Calculations on thermal ALD of CoSi2 on Si-terminated CoSi2(111) from Co(tmeda)Cl2, then SiH3N(CH3)2 (doses: 10 Pa for 2 s then 100 Pa for 10 s, with 5 s purges, tmeda: tetramethylethylenediamine) with a mean-field microkinetic model on r2SCAN+rVV10//rev-vdW-DF2 (worse than guessing on published processes) (remark: this model missed its lab check; growth from the precursor alone may be false; the precursor already loosens a ligand as it lands; the model has no sink for the precursor's carbon, so any that stays limits growth; some by-products' volatility is assumed; saturation is unsure, as dense layers rebuild the surface; self-limited growth, off the film's composition) yield a net Co growth per cycle (300 °C) of 0.22 atoms/nm² and a net Si growth per cycle (300 °C) of 0.27 atoms/nm².
Calculations on thermal CoSi ALD with the precursor [Co(tmeda)Cl<sub>2</sub>] pulsed before the co-reactant SiH<sub>2</sub>Cl<sub>2</sub> on the mixed Co–Si termination of CoSi(100) (doses: 10 Pa for 2 s then 100 Pa for 10 s, with 5 s purges, tmeda: tetramethylethylenediamine) with a mean-field microkinetic model on r2SCAN+rVV10//rev-vdW-DF2 (worse than guessing on published processes) (remark: this model missed its lab check; growth from the precursor alone may be false; the precursor already loosens a ligand as it lands; the model has no sink for the precursor's carbon, so any that stays limits growth; some by-products' volatility is assumed; the slab's lower magnetic state isn't used; no growth of CoSi; that may be false, as this functional puts deposition too far uphill) yield a net Co growth per cycle (100 °C) of 0.00 atoms/nm², a net Si growth per cycle (100 °C) of 0.00 atoms/nm², a net Co growth per cycle (200 °C) of 0.011 atoms/nm² and a net Si growth per cycle (200 °C) of 0.021 atoms/nm².
With a mean-field microkinetic model on RPBE//rev-vdW-DF2 (worse than guessing on published processes), we obtain for thermal atomic layer deposition of Co on Co(0001) using CoCl<sub>2</sub>, O<sub>2</sub> and NH<sub>3</sub>, pulsed in that order (doses: 10 Pa for 2 s then 100 Pa for 10 s then 100 Pa for 10 s, with 5 s purges) (remark: this model missed its lab check; growth may be false or begin too cold, as the functionals may put it too far downhill; no growth of Co; that may be false, as this functional puts deposition too far uphill) a net Co growth per cycle (400 °C) of 0.00 atoms/nm².